Calculated properties

We ran HSE06 on Fe on Ga's site in β-Ga2O3 (space group C2/m) (charge +1, spin 2, on the Ga site with 6 O at a mean 2.00 Å, about C1 symmetry, nucleus: Ga with 6 O at 1.92 to 2.15 Å, 3.11 Å from the atom with the most spin) (remark: the ground state is unsure; the isotropic part lacks core polarization) and found that its ⁶⁹Ga isotropic hyperfine coupling is 5.84 MHz and its b(⁶⁹Ga) (axial hf term, A∥ = a + 2b) is 0.82 MHz.
When gaseous FeCp(CO)2 (name: dicarbonyl(cyclopentadienyl)iron) is calculated with ωB97X-D3(BJ), the center-to-ligand d_min(Fe–C) is 1.780 Å, the max. central atom-ligand distance d(Fe-C) is 2.144 Å, the angle subtended at Fe by two C atoms is 95 ° and the C–Fe–Cp(centroid) is 129 °.
We ran r2SCAN + a Boltzmann size-effect model on damiaoite (PtIn2) ((001) top surface, current in that plane and perpendicular to [110], single crystal with fully diffuse surfaces) (remark: not checked against measurements; its bulk resistivity comes from a calculation that missed its lab check) and found that its 295 K resistivity of a square nanowire, 5 nm × 5 nm cross-section is 26.0 μΩ·cm, its 295 K resistivity of a square nanowire, 10 nm × 10 nm cross-section is 15.6 μΩ·cm and its 295 K resistivity of a square nanowire, 20 nm × 20 nm cross-section is 10.4 μΩ·cm.
When MoCl5 adsorbed on hydroxylated wurtzite ZnO(10-10), with 3.0 terminal OH, 3.0 bridging OH and 3.0 H2O per nm² (coverage 0.75 per nm², reacted: split into MoOCl4 (with O from the surface, unbound) and Cl (on Zn), 1 Mo-Cl bond opened) is calculated with ωB97M-V//r2SCAN+rVV10 (remark: not checked against measurements; other products may be lower), the E_ads for reactive adsorption from the gas phase (negative if exothermic) is -3.65 eV.
We ran r2SCAN on Sc-doped Σ11 (113)[1-10] symmetric tilt grain boundary in fcc Cu (one solute atom per 0.85 nm²) (remark: only its sign was checked against measurements) and found that its free-surface minus interface segregation energy per solute atom (Rice-Wang, negative = embrittling), with the most stable site on either fracture surface is -0.23 eV and its areal change in separation energy caused by the solute, for the most favorable site on either fracture surface is -0.04 J/m^2.
When B on Si's site in zinc-blende GeSi (space group F-43m) (ordered model, charge -1, no free-carrier scattering, 1e20 defects/cm³) is calculated with PBEsol (partly with r2SCAN force constants) + T-matrix and Boltzmann transport (remark: the same calculation in r2SCAN missed its lab check on dopants that give free carriers; the real, disordered material conducts heat much less well), the phonon thermal conductivity at 300 K with mean free paths limited to 20 nm by boundary scattering is 8.37 W/m·K, the phonon thermal conductivity at 300 K with mean free paths limited to 100 nm by boundary scattering is 19.8 W/m·K and the phonon thermal conductivity at 300 K with mean free paths limited to 1000 nm by boundary scattering is 45.1 W/m·K.
When a free-standing (111) film of 5 cation layers cut from non-polar orthorhombic (Pbcn) HfO2 (indexed on a 4.9 × 5.7 × 5.2 Å cell, in-plane lattice relaxed, with areas as cut, bare) is calculated with PBEsol on r2SCAN+rVV10 geometries (remark: not checked against measurements; the film left that phase as it relaxed, and what it became depends on the search), the surface excess energy per unit area relative to the parent crystal, averaged over both sides is 0.917 J/m^2, the E_rel (reference: bulk monoclinic P21/c) is 408.4 meV per cation and the unsigned vacuum potential jump ΔV_vac between opposite faces is 0.01 eV.
When the reaction Rh(CH2CHCH2)3* → Rh(CH2CHCH2)2* + CH2CHCH2* on Rh(111) precovered with 5.1 H per nm² (1.57 nm² cell) is calculated with harmonic transition-state theory on r2SCAN+rVV10//rev-vdW-DF2 (remark: the same calculation in rev-vdW-DF2 missed its lab check on clean surfaces' barriers; only an estimate, as no saddle converged; the slab's lower magnetic state isn't used; may be too fast, as any rise to the separated fragments isn't counted), the log₁₀ of the forward rate constant k_f (s⁻¹) at 200 °C is 9.2, the log₁₀ of the forward rate constant k_f (s⁻¹) at 300 °C is 9.9 and the log₁₀ of the forward rate constant k_f (s⁻¹) at 400 °C is 10.4.